{"formula": "monoclinic Os4Li3Si3", "sg": "C2/m", "xc": "DFT (PBEsol)", "Li-site bond length averaged over the 12 nearest neighbours [Å]": 2.602}
{"formula": "rhombohedral ReAg2Cl6", "sg": "R-3", "xc": "rSCAN", "remark": "not the ground state", "theoretical E_g [eV]": 1.33}